Relaxed structures from a DFT study of Cd on Al's site at the Al core of the 30° Shockley partial in AlP (F-43m)

They can include metastable forms and reference structures, such as a clean host or a free molecule. Learned potentials proposed many of the starting structures, and made any amorphous part.

The defect in the dipole's cell (Al287CdP288, net moment 1 μB), relaxed in r2SCAN:
576
Lattice="20.7067 -18.9869 0.9243 19.6401 18.9869 -0.847 0 0 15.4947" pbc="T T T"
P 12.066 9.08 -0.361
Al 27.741 9.873 -0.306
P 16.601 5.922 -0.197
P 23.322 5.913 -0.167
Al 18.843 6.704 -0.165
Al 25.553 6.699 -0.221
P 18.815 9.074 -0.182
P 25.519 9.069 -0.228
Al 14.32 9.862 -0.247
Al 21.053 9.859 -0.177
P 14.345 12.236 -0.225
Al 16.594 13.028 -0.153
Al 23.285 13.017 -0.175
P 21.161 2.754 -0.085
Al 23.391 3.543 -0.108
Al 16.669 3.556 -0.131
P 21.054 12.23 -0.145
P 16.659 15.401 -0.07
P 23.308 15.389 -0.102
Al 14.694 0.403 0.04
Al 21.279 0.385 0.034
Al 18.909 16.206 -0.047
P 12.532 -0.444 0.127
Al 25.95 -2.764 0.229
Al 12.556 -2.819 0.272
P 28.297 -6.709 0.375
Al 10.359 -6.079 0.447
P 30.574 -3.471 0.374
Al 30.542 -5.866 0.462
P 10.396 -3.753 0.452
P 8.1 -6.758 0.57
Al 5.882 -2.793 0.681
Al 32.872 -2.754 0.769
P 5.935 -0.41 0.814
Al 3.777 0.429 0.918
P 39.822 -0.406 1.019
P 33.196 -0.448 1.106
Al 37.601 0.393 1.076
P 4.089 2.784 1.156
Al 6.364 3.552 1.223
P 6.42 5.923 1.325
Al 33.343 3.655 1.4
P 33.377 6.013 1.447
Al 8.681 6.685 1.5
P 9.255 -0.593 1.612
P 11.03 2.714 1.608
P 31.119 3.056 1.593
P 13.216 5.917 1.65
Al 28.885 6.766 1.6
P 28.868 9.126 1.616
Al 10.941 9.895 1.555
Al 13.271 3.547 1.723
P 26.675 5.927 1.71
Al 15.465 6.704 1.727
P 15.449 9.076 1.703
Al 24.404 9.855 1.717
P 24.397 12.225 1.746
P 17.797 2.759 1.828
P 24.511 2.755 1.835
Al 20.034 3.545 1.84
Al 26.731 3.553 1.767
P 19.966 5.914 1.779
Al 22.202 6.7 1.769
P 22.171 9.07 1.756
Al 17.694 9.863 1.754
P 17.709 12.236 1.785
Al 19.949 13.027 1.802
P 28.895 -0.492 1.936
Al 24.644 0.385 1.948
P 20.003 15.4 1.882
Al 22.239 16.204 1.861
P 15.72 -0.399 2.03
P 22.419 -0.408 1.975
Al 11.359 0.385 1.981
Al 17.942 0.394 1.985
Cd 31.097 0.603 1.961
P 18.099 -16.217 2.116
Al 20.33 -15.418 2.082
P 20.327 -3.558 2.106
Al 15.851 -2.768 2.134
Al 22.562 -2.774 2.111
P 20.394 -13.045 2.162
Al 22.633 -12.259 2.172
Al 15.958 -12.216 2.217
P 15.951 -9.852 2.246
P 22.652 -9.887 2.201
Al 18.182 -9.077 2.202
Al 24.896 -9.106 2.245
P 18.154 -6.709 2.188
P 24.881 -6.737 2.219
Al 20.388 -5.927 2.172
P 13.634 -3.57 2.231
P 27.077 -3.593 2.201
Al 29.316 -2.771 2.241
Al 27.125 -5.952 2.289
Al 13.675 -5.942 2.268
Al 9.225 -2.898 2.303
P 29.408 -9.914 2.384
Al 11.469 -9.106 2.375
P 11.454 -6.744 2.408
P 31.666 -6.703 2.429
Al 6.981 -5.978 2.517
Al 33.929 -5.951 2.632
P 6.998 -3.613 2.567
Al 7.245 0.396 2.623
P 33.985 -3.584 2.715
Al 36.25 -2.785 2.799
P 2.754 -0.406 2.866
Al 0.543 0.403 2.92
P 36.495 -0.418 3.003
Al 34.284 0.374 3.043
P 7.545 2.717 3.144
P 34.408 2.763 3.297
Al 32.241 6.751 3.403
Al 9.826 3.462 3.481
Al 30.013 3.709 3.538
P 9.82 5.855 3.465
P 29.986 6.055 3.544
P 12.066 9.077 3.514
Al 12.065 6.691 3.565
Al 25.555 6.712 3.649
P 25.525 9.082 3.645
Al 14.318 9.864 3.63
Al 27.75 9.888 3.566
P 14.407 2.753 3.699
P 27.846 2.764 3.701
Al 16.657 3.543 3.747
P 16.596 5.912 3.678
P 23.326 5.917 3.705
Al 18.839 6.7 3.71
P 18.818 9.072 3.692
Al 21.057 9.861 3.697
P 14.34 12.239 3.655
P 21.067 12.236 3.727
Al 16.589 13.027 3.724
Al 23.302 13.028 3.698
P 21.162 2.755 3.786
Al 23.388 3.546 3.763
P 16.646 15.399 3.811
P 23.359 15.406 3.769
Al 18.893 16.202 3.83
P 19.083 -0.405 3.915
P 25.704 -0.414 3.933
Al 14.538 0.393 3.934
Al 21.3 0.388 3.9
Al 27.913 0.377 3.86
P 21.436 -16.211 4.015
Al 23.682 -15.414 4.026
Al 19.203 -2.772 4.035
P 12.278 -0.409 4.047
Al 16.986 -15.419 4.067
P 17.046 -13.041 4.141
P 23.753 -13.043 4.113
Al 19.277 -12.251 4.107
P 19.291 -9.877 4.137
Al 21.528 -9.092 4.135
P 21.509 -6.721 4.118
Al 17.033 -5.931 4.127
Al 23.751 -5.939 4.143
P 16.978 -3.563 4.066
P 23.692 -3.57 4.071
Al 25.933 -2.776 4.104
Al 26.002 -12.259 4.177
P 26.033 -9.883 4.195
Al 14.828 -9.088 4.195
P 14.806 -6.722 4.189
P 28.294 -6.71 4.249
P 30.559 -3.479 4.242
Al 12.492 -2.775 4.152
P 12.602 -9.879 4.282
Al 28.285 -9.095 4.299
Al 10.306 -5.918 4.329
Al 30.541 -5.876 4.337
P 10.257 -3.509 4.341
P 8.094 -6.733 4.443
Al 5.958 -2.791 4.549
Al 32.847 -2.759 4.635
P 6.231 -0.415 4.64
Al 3.965 0.395 4.764
P 39.759 -0.409 4.907
Al 31.058 0.653 4.921
P 33.142 -0.407 4.987
Al 37.548 0.4 4.971
P 4.123 2.765 5.022
Al 6.385 3.541 5.08
P 6.43 5.917 5.187
Al 33.347 3.619 5.259
P 33.357 5.981 5.323
Al 8.686 6.685 5.368
Al 10.943 9.897 5.428
P 10.986 2.684 5.508
P 31.12 2.923 5.45
P 13.204 5.899 5.527
Al 28.871 6.783 5.49
P 28.863 9.138 5.495
Al 13.247 3.522 5.607
Al 26.716 3.56 5.622
P 26.666 5.933 5.583
Al 15.457 6.694 5.601
Al 22.203 6.698 5.642
P 15.447 9.068 5.575
P 22.171 9.068 5.63
Al 17.693 9.858 5.626
Al 24.402 9.851 5.592
P 24.392 12.22 5.625
P 17.803 2.758 5.699
P 24.498 2.758 5.708
Al 20.038 3.544 5.714
P 19.968 5.913 5.652
P 17.712 12.231 5.655
Al 19.952 13.026 5.671
P 20.01 15.399 5.745
Al 22.245 16.209 5.719
P 15.738 -0.406 5.841
P 29.132 -0.376 5.794
Al 17.955 0.393 5.828
Al 24.596 0.387 5.844
P 22.385 -0.413 5.865
P 18.085 -16.213 5.994
Al 20.319 -15.414 5.959
P 20.39 -13.041 6.037
Al 22.629 -12.248 6.048
Al 20.382 -5.933 6.05
P 20.32 -3.564 5.987
Al 15.852 -2.773 5.99
Al 22.554 -2.778 5.99
Al 15.944 -12.235 6.091
P 15.942 -9.866 6.126
P 22.656 -9.876 6.075
Al 18.174 -9.085 6.079
Al 24.902 -9.091 6.121
P 18.148 -6.716 6.068
P 24.897 -6.717 6.093
Al 13.679 -5.948 6.125
P 13.635 -3.579 6.063
P 27.11 -3.545 6.072
Al 29.358 -2.724 6.119
Al 11.237 0.375 6.067
Al 11.468 -9.111 6.217
P 11.456 -6.75 6.213
Al 27.144 -5.921 6.162
P 29.411 -9.914 6.256
P 31.666 -6.7 6.304
Al 6.977 -5.989 6.404
Al 9.197 -2.893 6.405
Al 33.923 -5.93 6.505
P 6.976 -3.628 6.481
P 33.964 -3.551 6.594
Al 36.237 -2.774 6.676
P 2.779 -0.4 6.669
Al 0.561 0.403 6.747
Al 7.122 0.419 6.712
P 36.404 -0.401 6.888
Al 34.178 0.42 6.991
P 7.508 2.754 7.04
P 9.209 -0.583 7.083
P 34.39 2.787 7.188
P 9.813 5.87 7.341
Al 32.233 6.755 7.278
Al 9.804 3.482 7.369
Al 29.999 3.641 7.405
P 29.995 6.003 7.396
Al 12.063 6.696 7.439
P 12.067 9.082 7.387
Al 27.739 9.876 7.447
Al 25.549 6.701 7.53
P 25.518 9.071 7.522
Al 14.32 9.867 7.498
P 14.345 12.244 7.517
P 14.431 2.757 7.568
P 27.817 2.783 7.564
Al 23.388 3.544 7.643
Al 16.669 3.554 7.617
P 16.602 5.92 7.55
P 23.319 5.914 7.583
Al 18.844 6.703 7.582
P 18.817 9.072 7.566
Al 21.054 9.858 7.571
P 21.056 12.229 7.602
Al 16.595 13.03 7.592
Al 23.287 13.016 7.573
P 23.311 15.388 7.644
Al 27.962 0.42 7.687
P 21.159 2.753 7.665
P 16.659 15.403 7.672
Al 18.91 16.207 7.696
P 19.046 -0.402 7.799
P 25.751 -0.402 7.77
Al 14.694 0.403 7.788
Al 21.273 0.384 7.788
P 21.443 -16.211 7.879
Al 16.981 -15.417 7.947
Al 23.69 -15.415 7.886
P 16.959 -3.558 7.942
P 23.703 -3.563 7.943
Al 19.188 -2.77 7.911
P 12.533 -0.445 7.875
P 17.041 -13.042 8.017
P 23.756 -13.043 7.977
Al 19.274 -12.251 7.982
Al 26.008 -12.266 8.044
P 19.292 -9.878 8.011
Al 21.53 -9.091 8.01
P 21.515 -6.719 7.991
Al 17.021 -5.929 8.003
Al 23.756 -5.933 8.016
Al 12.556 -2.82 8.02
Al 25.943 -2.764 7.977
P 26.036 -9.887 8.066
Al 14.815 -9.087 8.07
P 14.789 -6.716 8.065
P 28.294 -6.707 8.122
P 30.559 -3.477 8.121
P 12.581 -9.862 8.155
Al 28.286 -9.095 8.17
Al 10.359 -6.079 8.195
Al 30.54 -5.873 8.211
P 10.396 -3.753 8.2
P 8.099 -6.756 8.32
Al 5.883 -2.793 8.427
Al 32.831 -2.72 8.531
P 5.938 -0.41 8.56
Al 3.782 0.43 8.663
P 39.803 -0.404 8.758
Al 37.577 0.396 8.812
P 32.992 -0.36 8.894
P 4.092 2.785 8.903
Al 6.366 3.554 8.97
P 6.422 5.925 9.072
Al 33.312 3.616 9.154
P 33.351 5.979 9.196
Al 8.683 6.687 9.248
P 31.085 2.92 9.323
Al 10.943 9.899 9.303
P 9.256 -0.592 9.359
P 11.031 2.715 9.356
P 13.216 5.917 9.397
Al 28.883 6.76 9.351
P 15.45 9.076 9.445
P 28.868 9.121 9.364
Al 13.271 3.547 9.47
Al 26.732 3.553 9.524
P 19.966 5.915 9.528
P 26.673 5.926 9.46
Al 15.466 6.705 9.473
Al 22.201 6.701 9.519
P 22.17 9.071 9.505
Al 17.695 9.863 9.499
Al 24.402 9.855 9.467
P 17.71 12.236 9.529
P 24.396 12.226 9.495
Al 19.95 13.027 9.547
P 29.002 -0.42 9.627
P 17.797 2.759 9.577
P 24.511 2.756 9.585
Al 20.034 3.545 9.59
P 20.004 15.4 9.625
Al 22.24 16.205 9.606
P 22.419 -0.408 9.727
Al 11.36 0.385 9.729
Al 17.94 0.394 9.735
Al 24.643 0.387 9.705
Al 20.325 -15.417 9.828
P 15.719 -0.4 9.779
P 18.091 -16.216 9.862
P 20.392 -13.044 9.909
Al 22.632 -12.255 9.919
P 22.656 -9.882 9.949
P 18.151 -6.715 9.936
Al 20.386 -5.93 9.92
P 20.326 -3.561 9.854
P 27.094 -3.56 9.949
Al 15.85 -2.769 9.882
Al 22.562 -2.775 9.862
Al 31.062 0.645 9.928
Al 15.938 -12.237 9.966
P 15.941 -9.868 9.994
Al 18.173 -9.086 9.95
Al 24.9 -9.096 9.993
P 24.892 -6.723 9.967
Al 13.675 -5.944 10.016
Al 27.137 -5.93 10.037
P 13.633 -3.572 9.978
Al 29.335 -2.737 9.99
P 29.41 -9.911 10.131
Al 11.468 -9.11 10.123
Al 9.225 -2.897 10.051
P 11.454 -6.747 10.155
P 31.669 -6.698 10.177
Al 6.98 -5.976 10.265
P 6.998 -3.611 10.316
Al 33.93 -5.936 10.37
P 33.985 -3.563 10.448
Al 7.246 0.397 10.37
Al 36.254 -2.78 10.541
P 2.755 -0.406 10.607
P 36.469 -0.412 10.731
Al 0.544 0.405 10.653
Al 34.247 0.368 10.819
P 7.546 2.718 10.891
P 34.394 2.759 11.053
Al 9.827 3.462 11.228
P 9.821 5.856 11.212
Al 32.239 6.747 11.156
Al 30.036 3.679 11.303
P 29.993 6.03 11.28
Al 12.065 6.692 11.312
P 12.067 9.078 11.261
Al 27.749 9.889 11.311
P 14.406 2.754 11.446
P 27.858 2.758 11.45
P 16.595 5.914 11.425
Al 25.555 6.709 11.401
P 18.817 9.073 11.439
P 25.525 9.081 11.393
Al 14.319 9.864 11.371
Al 21.055 9.863 11.445
P 14.342 12.238 11.389
Al 23.3 13.029 11.446
P 21.165 2.756 11.535
Al 16.657 3.543 11.495
Al 23.392 3.547 11.515
P 23.326 5.918 11.454
Al 18.839 6.701 11.458
P 21.066 12.237 11.475
Al 16.59 13.028 11.468
P 23.357 15.408 11.516
Al 27.97 0.371 11.605
P 16.65 15.4 11.551
Al 18.896 16.203 11.572
P 19.084 -0.405 11.664
P 25.744 -0.407 11.669
Al 14.537 0.394 11.682
Al 21.301 0.388 11.651
P 21.437 -16.209 11.757
Al 16.976 -15.421 11.813
Al 23.682 -15.412 11.771
P 16.979 -3.564 11.813
P 23.7 -3.565 11.819
Al 19.203 -2.772 11.783
P 12.278 -0.409 11.795
P 17.041 -13.043 11.888
P 23.754 -13.04 11.858
Al 19.273 -12.252 11.853
Al 26.004 -12.255 11.924
P 19.29 -9.878 11.884
P 26.036 -9.878 11.942
Al 14.827 -9.092 11.943
Al 21.528 -9.09 11.882
P 14.806 -6.725 11.936
P 21.513 -6.719 11.865
Al 17.032 -5.933 11.874
Al 23.755 -5.934 11.891
Al 12.492 -2.775 11.899
Al 25.942 -2.768 11.858
P 12.602 -9.883 12.028
Al 28.288 -9.087 12.045
P 28.3 -6.699 11.996
P 30.576 -3.46 11.987
Al 10.306 -5.918 12.076
Al 30.547 -5.861 12.083
P 10.257 -3.51 12.088
P 8.093 -6.732 12.19
Al 5.957 -2.789 12.297
Al 32.874 -2.75 12.393
P 6.229 -0.414 12.386
Al 3.962 0.396 12.509
Al 31.135 0.647 12.531
P 39.771 -0.409 12.638
Al 37.563 0.402 12.693
P 33.212 -0.426 12.791
P 4.122 2.765 12.767
Al 6.384 3.541 12.826
P 6.43 5.917 12.933
Al 33.343 3.623 13.022
P 33.362 5.986 13.075
Al 8.686 6.686 13.114
P 31.135 2.906 13.218
Al 28.877 6.779 13.225
P 28.865 9.135 13.234
Al 10.942 9.899 13.174
P 10.985 2.684 13.256
P 13.204 5.899 13.275
P 26.672 5.926 13.329
Al 15.456 6.696 13.347
P 15.446 9.069 13.32
Al 24.402 9.852 13.339
P 17.802 2.76 13.446
Al 13.246 3.522 13.354
Al 26.733 3.55 13.379
P 19.968 5.915 13.399
Al 22.203 6.699 13.39
P 22.17 9.069 13.378
Al 17.691 9.86 13.373
P 17.709 12.233 13.402
P 24.391 12.22 13.372
Al 19.95 13.028 13.418
P 29.196 -0.352 13.541
P 24.509 2.757 13.455
Al 20.038 3.546 13.461
P 20.007 15.401 13.492
Al 22.243 16.21 13.466
P 15.738 -0.405 13.588
P 22.402 -0.41 13.607
Al 17.954 0.394 13.575
Al 24.619 0.387 13.584
P 18.087 -16.211 13.734
Al 20.32 -15.412 13.702
P 20.324 -3.561 13.734
Al 15.852 -2.773 13.737
Al 22.559 -2.776 13.737
P 20.392 -13.039 13.781
Al 15.946 -12.231 13.842
Al 22.631 -12.245 13.793
P 22.659 -9.873 13.821
Al 18.176 -9.083 13.827
P 18.15 -6.713 13.815
P 24.902 -6.713 13.84
Al 20.385 -5.93 13.797
P 13.635 -3.578 13.809
P 27.125 -3.537 13.821
Al 11.236 0.375 13.814
P 15.945 -9.863 13.873
Al 24.904 -9.088 13.868
Al 13.679 -5.948 13.871
Al 27.15 -5.913 13.911
Al 29.375 -2.698 13.866
P 29.411 -9.913 14.001
Al 11.468 -9.11 13.963
P 11.457 -6.749 13.959
P 31.666 -6.699 14.05
Al 6.976 -5.989 14.151
Al 33.931 -5.95 14.247
P 6.975 -3.628 14.228
Al 9.196 -2.892 14.152
P 33.988 -3.586 14.33
Al 36.248 -2.776 14.423
P 2.778 -0.399 14.414
Al 0.56 0.404 14.49
Al 7.119 0.419 14.459
P 36.486 -0.409 14.625
Al 34.279 0.413 14.732
P 9.207 -0.583 14.831
P 7.506 2.754 14.788
P 34.412 2.79 14.937
Al 32.237 6.765 15.027
Al 9.802 3.481 15.116
P 9.812 5.869 15.088
P 29.996 6.022 15.135
Al 30.018 3.66 15.158
Al 12.061 6.695 15.186
P 14.431 2.757 15.316
P 27.84 2.776 15.32
Al 27.996 0.407 15.44
P 19.051 -0.4 15.543
P 25.767 -0.399 15.512
P 21.442 -16.21 15.623
Al 23.689 -15.415 15.632
Al 16.991 -15.412 15.694
P 23.756 -13.044 15.723
Al 19.281 -12.248 15.728
P 21.517 -6.717 15.738
Al 17.023 -5.926 15.749
P 16.961 -3.555 15.689
P 23.707 -3.561 15.688
Al 19.191 -2.768 15.657
P 17.052 -13.036 15.763
Al 26.008 -12.267 15.79
P 19.296 -9.875 15.758
P 26.036 -9.889 15.813
Al 14.819 -9.081 15.817
Al 21.533 -9.089 15.757
P 14.791 -6.711 15.812
Al 23.758 -5.932 15.762
P 12.584 -9.853 15.901
Al 28.286 -9.095 15.916
